Within r²SCAN, Cu at the Σ11 (332)[1-10] symmetric tilt grain boundary in bcc Mo (substituting for Mo, 1.07 solute atoms per nm²) is found to have a minimum Cu-Mo distance of 2.51 angstrom, a q_Bader(Cu solute) of -0.59 e and a GB expansion along the plane normal, referenced to the clean GB of -0.05 angstrom. Within r2SCAN + spin-orbit coupling, CaIn4Ni (space group Cmcm) (DFT-r2SCAN optimised structure, a_0 < c_0 < b_0) is found to have a mean Fermi velocity v_F of 8.41 ×10⁵ m/s. The reaction Ta(NMe2)5 → Ta(NMe2)4* + NMe2* (Ta(NMe2)5 = pentakis(dimethylamido)tantalum) at a full inhibitor layer of (dimethylamino)trimethylsilane (bound by SiMe3(NMe2) → SiC5H14N* + ½ H2; 2.0 per nm²), less one molecule per cell, on bare W(110) (1.48 nm² cell, gas at 10 Pa) was studied in transition-state theory on optB88-vdW//r2SCAN+rVV10 (remark: not checked against measurements; a product has no bond to the surface, and might desorb; the top may be a constrained point on the way into the layer; with estimated vibrations), where its log10 of the back-reaction rate constant in s⁻¹ at 250 °C equals 5.0. AlEt3 adsorbed on Si0.5Ge0.5(100)-(2×1), with one H on each dimer atom (coverage 0.82 per nm², intact) was studied in ωB97M-V//r2SCAN+rVV10 (remark: not checked against measurements; one random arrangement of the alloy; counts from the monomer, though the vapour can be largely dimers; at best metastable, as a reacted form is lower in r2SCAN+rVV10), where its adsorption energy, defined as E(adsorbate/surface) − E(surface) − E(free adsorbate) equals -0.81 eV. antipolar orthorhombic (Pbca) ZrO2 with Y on 12.5% of the cation sites and compensating vacancies on 3.12% of the O sites, with the dopants clustered on neighbouring sites (Zr28Y4O62 supercell, zero stress) was studied in r2SCAN+rVV10 (remark: not checked against measurements; the polar phase is strongly distorted), where its ΔE relative to the polar Pca2_1 phase equals -6.2 meV per formula unit. Within PBE0-D3(BJ) on r2SCAN+rVV10 geometries, one triplet O2 molecule in amorphous SiOCN with 11% H (modelled as Si40O40N18C10H14) (at one cell's lowest site, centred 3.26 Å from the nearest atom of the undisturbed glass, closest contact O to H 2.99 Å) (remark: not checked against measurements; the glass is a bond-switching model; the search can miss sites where the gas takes an electron or reacts) is found to have an E_sol (vs. free gas, < 0 if bound) of -0.26 eV. Within r2SCAN + Boltzmann transport with a constant mean free path, BaCuP (space group P63/mmc) (r2SCAN structure) (remark: this method missed its lab check; the mean Hall coefficient's sign depends on the scattering that is assumed; the bands' parts of the mean Hall coefficient nearly cancel, so unequal scattering could change even its sign; so anisotropic that a polycrystal's value can lie far from the mean) is found to have an ordinary R_H (B ∥ a, B → 0, 295 K) of -45.8 ×10⁻¹⁰ m³/C, a low-field ordinary Hall coeff. (295 K, B ∥ c, n-type negative) of 31.1 ×10⁻¹⁰ m³/C and an ordinary Hall coefficient R_0 in the weak-field limit at 295 K, averaged over directions (negative for electron-like carriers) of -20.1 ×10⁻¹⁰ m³/C. the H interstitial near the SiO2/Si(001) interface (model 2) (0.1 Å into Si, measured from interface 2, 2 Si bonds (q = +1), 1 Si bonds (q = -1)) was studied in TASK (remark: one site in one model; its depth differs with its charge; the same calculation in HSE06 missed its lab check), where its Fermi energy relative to the Si VBM at which charge states 0 and -1 are equally stable equals 1.00 eV. Within r2SCAN+rVV10, the reaction [C2F3O2]* + HfCl4 → Cl* + [C2F3O2]HfCl3 at a full inhibitor layer of CF3COOH (bound by CF3COOH + OH* → C2O2F3* + H2O; 3.4 per nm²) on a-SiO2 with a surface OH coverage of 4.1 per nm² (supercell area of 1.45 nm²) (remark: an unconfirmed saddle; one patch of a glass that a learned potential made; the slab has a lower form) is found to have a net Bader charge of the reacting Si atom at the TS of 3.25 e, a net Bader charge of the reacting O atom at the TS of -1.34 e, a net Bader charge of the reacting Hf atom at the TS of 2.48 e and a net Bader charge of the reacting Cl atom at the TS of -0.71 e. the reaction AlH2(N(CH3)2)* → AlH2* + N(CH3)2* on Al/Ni-terminated NiAl(110) was studied in harmonic transition-state theory on r2SCAN+rVV10//rev-vdW-DF2 (remark: the same calculation in rev-vdW-DF2 missed its lab check on barriers), where its log10 k_fwd (s⁻¹) at 200 °C equals 1.9, its log10 k_fwd (s⁻¹) at 300 °C equals 3.8, its log10 k_fwd (s⁻¹) at 400 °C equals 5.2, its log10 of the reverse rate constant in s⁻¹ at 300 °C, per site at unit coverages equals 10.9 and its log10 of the reactive uptake coefficient per gas-surface collision at T = 300 °C equals 0.0. polar Pca2₁ Hf0.5Zr0.5O2 containing Al on 6.25% of cation sites together with compensating O-site vacancies on 1.56% of O sites ((111) film, +1% biaxial strain, Hf15Zr15Al2O63 SQS cell, single domain, axis 1 = long axis, axis 3 ∥ P (fluorite reference)) was studied in LDA (remark: not checked against measurements), where its second-order elastic constant C44 equals 68 GPa, its second-order elastic constant C55 equals 58 GPa and its second-order elastic constant C66 equals 102 GPa. interstitial F at the (113) twin boundary in C54 TiSi2 (areal solute density 1/0.72 nm⁻², indices referred to a cell with a < b < c) was studied in RPBE (remark: not checked against measurements; the fracture surfaces are metastable), where its Δ(2γ_int) per solute atom in the Rice-Wang model, solute at its most stable site on either fracture surface (negative = embrittling) equals -3.05 eV. Within ωB97M-V without VV10//ωB97X-D3(BJ), gaseous In(CH2SiMe3)Cl2 (name: dichloro(trimethylsilylmethyl)indium) (remark: not checked against measurements) is found to have a mean electronic polarisability at zero frequency of 20.6 Å^3. Sr on the Zr sublattice at the 180° domain boundary on (010) in polar orthorhombic ZrO2 (Pca2_1, No. 29) (defect of charge -2 at (0, 0, 0) in paraelectric parent coordinates, one per 54 Å² of wall, tetragonal pattern unreversed, polar layers unshifted) was studied in LDA on r2SCAN+rVV10 geometries (remark: not checked against measurements; the periodic cell distorts the wall's potential step; the wall slides freely from some places; uncorrected for its images' field, which can attract the wall), where its trapping energy of the defect at the domain wall, positive if attractive equals 0.269 eV. One Kr atom in a-SiN:H with 20 at.% H (Si44N62H26 model) was studied in rev-vdW-DF2 on r2SCAN+rVV10 geometries (remark: not checked against measurements; the glass is a bond-switching model), where its median percolation barrier for permeation through 5 glass cells, each measured from the free gas equals 4.06 eV and its median diffusion activation energy E_D (5 cells, maximum along the most favourable pathway through the glass, measured from the most stable site) equals 3.23 eV. S replacing O in monoclinic HfO2 (space group P21/c) (charge 0, at a 3-fold site of O, C1 symmetry, atom: the defect's S, with 3 Hf and 5 O as neighbours) was studied in PBEsol at r2SCAN's lattice, where its Einstein frequency along the stiffest axis (all other atoms fixed) equals 505 cm^-1. Within r2SCAN+rVV10//rev-vdW-DF2, CH3I on MnP-type RhSi(011), Si-terminated, in the b < a < c axis setting (remark: the same calculation in rev-vdW-DF2 missed its lab check) is found to have an energy of adsorption (negative = exothermic) of -0.74 eV and a formation energy (gas-phase references: CH4, HI, H2) of -0.01 eV. the dissociation of CoHCl into CoCl and H in the gas phase was studied in CCSD(T)//ωB97X-D3(BJ) (remark: not checked against measurements; spin-contaminated), where its D_0 equals 2.86 eV. Within r2SCAN on HSE06 geometries, a vacancy of O next to a vacancy of Si in HfSiO4 (space group I41/amd) (charge -1, spin 1/2, about C1 symmetry, nucleus: Si with 4 O at 1.62 to 1.63 Å, 5.46 Å from the atom with the most spin) (remark: this charge is never the stable one) is found to have a N↑ − N↓ in the atom's Voronoi cell of 0.000 electrons. Within HSE06-D3(BJ) on r2SCAN+rVV10 geometries, a bilayer of WSSe (S-W-Se from the bottom) on MoSSe (Se-Mo-S from the bottom) in AbA CbC stacking (sites lettered from the bottom, anions in capitals, strained to a common lattice) (remark: not checked against measurements) is found to have an electrostatic potential of the top vacuum region relative to the bottom one of -8.4 mV. Within r²SCAN, an extra Na atom in amorphous CaMgSi2O6 (charge +1, Fermi level at mid-gap, mean over cells' lowest sites) (remark: not checked against measurements; a learned potential made the glass) is found to have a formation energy in the Na-rich limit (bulk Na reference) of -1.86 eV and a solution energy referenced to the isolated Na atom of -2.93 eV. The reaction Sn* + 4 F* + 2 Hhfac(g) → Sn vacancy + SnF2(hfac)2(g) + 2 HF(g) at a top Sn atom (originally bonded to 6 F) on SnF4(001) (1.65 nm² cell) was studied in rev-vdW-DF2//r2SCAN+rVV10 (remark: r2SCAN+rVV10 missed its lab check on which materials etch), where its overall reaction energy per atom removed equals 2.74 eV. Within B3LYP-D4/C-PCM, the second intermediate in the aqueous cleavage of the Si-O bond of SiF3-OB(OH)2 (a cluster model of borosilicate glass) by HF with H3O⁺ (3 further explicit waters, etchant at 1 mol/L, its parts already together, associative path; at this point: adduct) is found to have an interatomic distance r(Si-O) for the bond to the departing group of 1.949 angstrom. Within r2SCAN+rVV10, monoclinic (P21/c) ZrO2 with Ge on 12.5% of the cation sites (stress-free, one quasi-random Zr28Ge4O64 cell) (remark: the monoclinic phase is strongly distorted) is found to have an effective coordination number around Ge of 4.7, a mean bond length around Ge of 1.847 angstrom, an effective coordination number around Zr of 6.4, a mean bond length around Zr of 2.127 angstrom, an effective coordination number around O of 2.9 and a mean bond length around O of 2.075 angstrom.